{"formula": "interstitial H in amorphous Ga-Zn oxide (Ga:Zn = 5:1)", "xc": "r2SCAN", "remark": "a learned potential made the glass; not checked against measurements; some of its traps are shallow in r2SCAN, and may ionise in a larger cell", "standard deviation over sites of the energy as a hydroxyl beside two trapped electrons less that as a hydride (charge -1) [eV]": 0.31}
{"formula": "H at an interstitial site in amorphous Ga-Zn oxide (Ga:Zn = 2:1 at. ratio)", "xc": "HSE06", "remark": "a learned potential made the glass; not checked against measurements; some of its traps are shallow in r2SCAN, and may ionise in a larger cell", "standard deviation over sites of the energy as a hydroxyl beside two trapped electrons less that as a hydride (charge -1) [eV]": 0.40}
{"formula": "interstitial H in amorphous In-Zn oxide (In:Zn = 1:1)", "xc": "HISS", "remark": "a learned potential made the glass; not checked against measurements; some of its traps are shallow in r2SCAN, and may ionise in a larger cell", "standard deviation over sites of the energy as a hydroxyl beside two trapped electrons less that as a hydride (charge -1) [eV]": 0.59}
{"formula": "H interstitial in 2:2:1 (In:Ga:Zn) amorphous In-Ga-Zn oxide", "xc": "HSE06", "remark": "a learned potential made the glass; not checked against measurements; some of its traps are shallow in r2SCAN, and may ionise in a larger cell", "standard deviation over sites of the energy as a hydroxyl beside two trapped electrons less that as a hydride (charge -1) [eV]": 0.38}
{"formula": "H interstitial in 5:1:6 (In:Ga:Zn) amorphous In-Ga-Zn oxide", "xc": "HSE06", "remark": "a learned potential made the glass; not checked against measurements; some of its traps are shallow in r2SCAN, and may ionise in a larger cell", "standard deviation over sites of the energy as a hydroxyl beside two trapped electrons less that as a hydride (charge -1) [eV]": 0.42}
{"formula": "H at an interstitial site in amorphous In-Ga oxide (In:Ga = 1:2 at. ratio)", "xc": "r2SCAN", "remark": "a learned potential made the glass; not checked against measurements; some of its traps are shallow in r2SCAN, and may ionise in a larger cell", "standard deviation over sites of the energy as a hydroxyl beside two trapped electrons less that as a hydride (charge -1) [eV]": 0.40}
{"formula": "interstitial H in amorphous InGaZnO4 (cooled at 3 K/ps)", "xc": "HSE06", "remark": "a learned potential made the glass; not checked against measurements; some of its traps are shallow in r2SCAN, and may ionise in a larger cell", "standard deviation over sites of the energy as a hydroxyl beside two trapped electrons less that as a hydride (charge -1) [eV]": 0.35}
{"formula": "H at an interstitial site in amorphous In-Zn oxide (In:Zn = 1:2 at. ratio)", "xc": "HSE06 (relaxed in HSE06)", "remark": "a learned potential made the glass; not checked against measurements; some of its traps are shallow in r2SCAN, and may ionise in a larger cell", "standard deviation over sites of the energy as a hydroxyl beside two trapped electrons less that as a hydride (charge -1) [eV]": 0.50}
{"formula": "H interstitial in 1:3:2 (In:Ga:Zn) amorphous In-Ga-Zn oxide", "xc": "HISS", "remark": "a learned potential made the glass; not checked against measurements; some of its traps are shallow in r2SCAN, and may ionise in a larger cell", "standard deviation over sites of the energy as a hydroxyl beside two trapped electrons less that as a hydride (charge -1) [eV]": 0.43}
{"formula": "H at an interstitial site in amorphous In-Zn oxide (In:Zn = 5:1 at. ratio)", "xc": "HSE06", "remark": "a learned potential made the glass; not checked against measurements; some of its traps are shallow in r2SCAN, and may ionise in a larger cell", "standard deviation over sites of the energy as a hydroxyl beside two trapped electrons less that as a hydride (charge -1) [eV]": 0.38}
{"formula": "interstitial H in amorphous In-Ga-Zn oxide (In:Ga:Zn = 4:1:1)", "xc": "DD-PBE0", "remark": "a learned potential made the glass; not checked against measurements; some of its traps are shallow in r2SCAN, and may ionise in a larger cell", "standard deviation over sites of the energy as a hydroxyl beside two trapped electrons less that as a hydride (charge -1) [eV]": 0.44}